When the reaction O-Sn(NMe2)3* + OH → O-Sn(NMe2)2(NMeCH2)* + H2O (hydrogen abstraction by a radical; following O-H* + Sn(NMe2)4 → O-Sn(NMe2)3* + HNMe2; the grafted Sn is bonded to one O of the surface) on hydroxylated α-cristobalite SiO₂(101) with 4.9 single silanols per nm² (1.63 nm² cell) is calculated with rev-vdW-DF2//r²SCAN+rVV10 (remark: not checked against measurements; depends on whether the radical takes a hydrogen bond; the surface has already gained unpaired spins), the activation barrier (from the adsorbed state) is 0.52 eV and the overall barrier (largest rise from any state to a later one, desorption included) is 0.75 eV.

When the reaction Si3H8(g) → SiH(SiH3)2* + H* (dissociative adsorption) at two bonded surface atoms (bare Si and bare Si) on otherwise H-saturated Si(110) (1.25 nm² cell) is calculated with HSE06-D3(BJ)//r²SCAN+rVV10 with a CCSD(T) cluster correction (remark: r2SCAN+rVV10 missed its lab check on barriers), the activation barrier (from the adsorbed state) is 0.45 eV, the transition-state energy (relative to the separated reactants) is -0.21 eV, the reverse barrier is 2.46 eV and the overall barrier (largest rise from any state to a later one) is 0.45 eV.

When the etch step (*N)2(*NH)SiF + H2O(g) → (*N)2SiF(OH)···*NH2 (H2O adding across the Si-N back bond (to *NH)) on OH/NH-terminated β-Si₃N₄(0001) (6.0 OH/nm², 6.0 NH/nm²) (1.50 nm² cell) is calculated with r²SCAN+rVV10 (remark: this method missed its lab check on barriers; the surface is metastable, as it has a lower form), the activation barrier (from the adsorbed state) is 1.86 eV, the transition-state energy (relative to the separated reactants) is 1.24 eV and the reverse barrier is 0.70 eV.

When the reaction O-H* + Ru(chd)(CO)3 → O-Ru(CO)3(chd·H)* (Ru(chd)(CO)3 = tricarbonyl(1,3-cyclohexadiene)ruthenium) on amorphous HfO₂ with 6.7 OH per 100 Å² of surface (1.19 nm² cell) is calculated with optB88-vdW//r²SCAN+rVV10 (remark: r2SCAN+rVV10 missed its lab check on barriers; a lower path may exist; one patch of a glass that a learned potential made), the activation barrier (from the adsorbed state) is 2.16 eV and the transition-state energy (relative to the separated reactants) is 1.02 eV.

When the reaction O-H* + HfCp2Me2 → O-Hf(C5H5)2Me* + CH4 (HfCp2Me2 = bis(cyclopentadienyl)dimethylhafnium) on TiN(111) capped by 1 ML O in the next-layer N positions, with one in three O bearing H (0.93 nm² cell) is calculated with optB88-vdW//r²SCAN+rVV10 (remark: r2SCAN+rVV10 missed its lab check on barriers; a higher saddle may lie on the way), the activation barrier (from the adsorbed state) is 0.80 eV and the transition-state energy (relative to the separated reactants) is -0.29 eV.

We ran HSE06-D3(BJ)//r²SCAN+rVV10 with a CCSD(T) cluster correction on the etch step (*Ge)SiHF2 + HCl(g) → *GeH + SiHClF2(g) (HCl breaking the last Si-Ge back bond) on Ge(111) with a monolayer of H (one on each outermost Ge atom) (1.25 nm² cell) (remark: r2SCAN+rVV10 missed its lab check on barriers) and found that its activation barrier (from the adsorbed state) is 1.65 eV, its transition-state energy (relative to the separated reactants) is 1.45 eV and its reverse barrier (from the adsorbed products) is 2.34 eV.

We ran optB88-vdW//r²SCAN+rVV10 on the reaction Ge-H* + SiH4 → Ge-SiH3* + H2 on Si₀.₅Ge₀.₅(100)-(2×1) slab with one H adsorbed on each atom of the surface dimers (1.22 nm² cell) (remark: r2SCAN+rVV10 missed its lab check on barriers; one random arrangement of the alloy) and found that its activation barrier (from the adsorbed state) is 1.84 eV and its transition-state energy (relative to the separated reactants) is 1.57 eV.

When the reaction PH2C(CH3)3(g) → PHC(CH3)3* + H* (dissociative adsorption; PHC(CH3)3 goes to the Ga atom and H to the As atom) at a threefold atom at the trench's edge and the dimer atom that it bears (bare Ga and bare As) on clean (001) surface of GaAs in the β2(2×4) structure (2.55 nm² cell) is calculated with rev-vdW-DF2//r²SCAN+rVV10 (remark: r2SCAN+rVV10 missed its lab check on barriers), the activation barrier (from the adsorbed state) is 1.26 eV, the transition-state energy (relative to the separated reactants) is 0.12 eV and the reverse barrier is 0.61 eV.

We ran r²SCAN+rVV10 on the reaction O-H* + Hf(MeCp)2Me(OMe) → O-Hf(MeCp)2Me* + MeOH (Hf(MeCp)2Me(OMe) = methoxo(methyl)bis(methylcyclopentadienyl)hafnium) on hydroxylated (1̄11) surface of monoclinic ZrO₂, with 4.5 bridging OH groups per nm² (1.33 nm² cell) (remark: this method missed its lab check on barriers; a lower path may exist; includes a rearrangement of the surface) and found that its activation barrier (from the adsorbed state) is 0.64 eV.

When the reaction Co(CO)3(NO) → O* + C3CoNO3* on Cu (111), bare (0.88 nm² cell) is calculated with RPBE//r²SCAN+rVV10 (remark: r2SCAN+rVV10 missed its lab check on barriers), the activation barrier (from the adsorbed state) is 0.83 eV and the transition-state energy (relative to the separated reactants) is 1.98 eV.

When the ligand transfer F* + Zn(CH3)2 → CH3* + ZnF(CH3), which hands CH3 to a top Al atom (originally bonded to 6 F) on 6-coordinate surface site on α-AlF₃(011̄2) (1.92 nm² cell) is calculated with r²SCAN+rVV10 (remark: this method missed its lab check on barriers; a higher saddle may lie on the way; a lower path may exist; the barrier may be largely the molecule's release from another site; the saddle may be that of another motion), the activation barrier (from the adsorbed state) is 2.17 eV, the transition-state energy (relative to the separated reactants) is 1.00 eV, the reverse barrier (from the adsorbed products) is 0.66 eV and the overall barrier (largest rise from any state to a later one, desorption included) is 2.17 eV.

We ran rev-vdW-DF2 on r²SCAN+rVV10 geometries on the reaction Si-H + HF → Si-F + H2 of one molecule with one Si-H bond in hydrogenated amorphous silicon nitride (a-SiN:H, 20 at.% H, Si₄₄N₆₂H₂₆ supercell) (at one 1.47 Å bond picked as typical, with the attacked Si bonded to H at 1.47, N at 1.72, N at 1.75 and N at 1.85 Å, and the leaving H to 1 Si) (remark: barely checked against measurements; the glass is a bond-switching model; other bonds change too; probably about 0.2 eV too low, to judge by coupled cluster on molecules) and found that its activation barrier (from the molecule's lowest state beside the bond) is 1.20 eV.